Simulation summary

compound & symmetry & theory & remark & energy of mixing from AgInTe2 and AgGaTe2 in the I-42d structure [meV/atom] \\
\hline
ordered AgIn0.5Ga0.5Te2 & I-4 & PW91 & doubtful: it includes the strain energy of another functional's geometry & 1.403 \\